MnPtGe in P-6m2, (11-20) surface, 4.2 Å film by PBEsol+SOC => density of electronic states g(E) within roughly 0.2 eV on either side of the Fermi level 0.678 states/eV per atom, maximum local spin moment 3.697 μB, magnitude of the largest atomic orbital magnetic moment 0.033 μB
Pt4S5Te3 in Pm, sheet, 2 layers by LDA => density of electronic states g(E) within roughly 0.2 eV on either side of the Fermi level 0.184 states/eV per atom
orthorhombic Ni2CuAl4 in Amm2 by r2SCAN => density of electronic states g(E) within roughly 0.2 eV on either side of the Fermi level 0.335 states/eV per atom
orthorhombic MgY3Ir2RhZn2 in Amm2 by r2SCAN => density of electronic states g(E) within roughly 0.2 eV on either side of the Fermi level 0.493 states/eV per atom
tetragonal U2N2Te(101) surface in I4/mmm, 11.0-Å-thick slab by PBEsol => density of electronic states g(E) within roughly 0.2 eV on either side of the Fermi level 1.681 states/eV per atom, spin polarization P close to the Fermi level 99.11 %, maximum local spin moment 1.518 μB
tetragonal Pt3PdNi4(110) surface in P4mm, 3.8-Å-thick slab by HSE06 (remark: doubtful: the cells may be in different spin or electronic states, so their differences needn't come from the stated change) => density of electronic states g(E) within roughly 0.2 eV on either side of the Fermi level 0.364 states/eV per atom, spin polarization P close to the Fermi level -14.68 %, maximum local spin moment 1.423 μB
tetragonal Ta4MnSi(101) surface in P4/mcc, 5.8-Å-thick slab by LDA => density of electronic states g(E) within roughly 0.2 eV on either side of the Fermi level 1.078 states/eV per atom
MnFeAs in P-62m, (10-10) surface, 21.4 Å film by r2SCAN => density of electronic states g(E) within roughly 0.2 eV on either side of the Fermi level 0.368 states/eV per atom, spin polarization P close to the Fermi level 33.60 %, maximum local spin moment 3.754 μB
Au5In in P2/m by LDA => density of electronic states g(E) within roughly 0.2 eV on either side of the Fermi level 0.306 states/eV per atom
tetragonal LaScTiIr2(100) surface in I-4m2, 6.4-Å-thick slab by HSE06 => density of electronic states g(E) within roughly 0.2 eV on either side of the Fermi level 0.491 states/eV per atom
orthorhombic AuCu2Zn in Pmmm by HSE06 => density of electronic states g(E) within roughly 0.2 eV on either side of the Fermi level 0.239 states/eV per atom, Fermi-surface average of vF 11.69 10⁵ m/s
monoclinic Y3Ag8(001) surface in C2/m, 10.9-Å-thick slab by HISS => density of electronic states g(E) within roughly 0.2 eV on either side of the Fermi level 0.375 states/eV per atom
tetragonal Hf2TiRh3 in P4/mmm by MS0 => density of electronic states g(E) within roughly 0.2 eV on either side of the Fermi level 0.937 states/eV per atom
tetragonal Sc2ZrCo3(101) surface in P4/mmm, 11.8-Å-thick slab by HSEsol => density of electronic states g(E) within roughly 0.2 eV on either side of the Fermi level 0.350 states/eV per atom, spin polarization P close to the Fermi level 30.21 %, maximum local spin moment 1.601 μB
hexagonal TaNiCu(11-20) surface in P-6m2, 6.2-Å-thick slab by r2SCAN => density of electronic states g(E) within roughly 0.2 eV on either side of the Fermi level 1.040 states/eV per atom
Ag2CuZn3 in Cmmm, (010) surface, 12.6 Å film by HSE12 => density of electronic states g(E) within roughly 0.2 eV on either side of the Fermi level 0.214 states/eV per atom
tetragonal Co2NiAl5(100) surface in I4mm, 7.9-Å-thick slab by PBEsol => density of electronic states g(E) within roughly 0.2 eV on either side of the Fermi level 0.556 states/eV per atom
MgSc3In2, (10-10) film, about 9 Å thick ({211} on the underlying cubic axes) by HSEsol => density of electronic states g(E) within roughly 0.2 eV on either side of the Fermi level 0.686 states/eV per atom
Hf2TaNbGe2 in Immm, (001) surface, 7.3 Å film by PBEsol => density of electronic states g(E) within roughly 0.2 eV on either side of the Fermi level 0.593 states/eV per atom
monoclinic Pd2Au2Ag3 in C2/m by HSE06 => density of electronic states g(E) within roughly 0.2 eV on either side of the Fermi level 0.240 states/eV per atom
Ti3GeC in Cmcm, (110) surface, 9.1 Å film by LDA => density of electronic states g(E) within roughly 0.2 eV on either side of the Fermi level 0.855 states/eV per atom
TaCu2Al in P4mm, (110) surface, 6.0 Å film by r2SCAN+SOC => density of electronic states g(E) within roughly 0.2 eV on either side of the Fermi level 0.594 states/eV per atom
tetragonal MoRu2Si(110) surface in P4/mmm, 4.0-Å-thick slab by r2SCAN+SOC => density of electronic states g(E) within roughly 0.2 eV on either side of the Fermi level 1.058 states/eV per atom
rhombohedral Fe3Co2Ni2 in R3m by LDA => density of electronic states g(E) within roughly 0.2 eV on either side of the Fermi level 1.275 states/eV per atom, spin polarization P close to the Fermi level -55.93 %, maximum local spin moment 2.411 μB